At the r2SCAN ΔSCF on r2SCAN+rVV10 geometries level, a surface Ti atom (bonded to 5 N, and to N of the adsorbate; level with the adsorbate-free surface's top heavy atom; one of 2 alike) beside the adsorbed product of the step Zr(NMe2)4 → Zr(NMe2)3* + NMe2* on pristine TiN (100) facet (surface coverage 0.86 nm⁻²) (remark: its lab check passed, but had no case like this; the program warned about the relaxation's electronic state; the product may have lower forms) shows a Ti 2p3/2 binding energy shift relative to the substrate peak of -0.01 eV, a Ti 2p3/2 CLS in the initial-state approximation, relative to the substrate peak of 0.00 eV and a final-state (screening) contribution to the Ti 2p3/2 binding energy shift from the substrate line of -0.01 eV.

According to r2SCAN ΔSCF on r2SCAN+rVV10 geometries, a surface Ti atom (bonded to 4 O, and to O of the adsorbate; 1.5 Å below the adsorbate-free surface's top heavy atom) beside the adsorbed product of the step OH* + EtOH → OEt* + H2O on hydroxylated anatase TiO2(001) surface (4.7 terminal OH/nm²) (surface coverage 0.78 nm⁻²) (remark: the real surface's full reconstruction is left out; the product may have lower forms; less sure for a transition metal in a compound) has a Ti 2p3/2 binding energy shift relative to the substrate peak of -0.32 eV, a Ti 2p3/2 CLS in the initial-state approximation, relative to the substrate peak of -0.58 eV and a final-state (screening) contribution to the Ti 2p3/2 binding energy shift from the substrate line of 0.26 eV.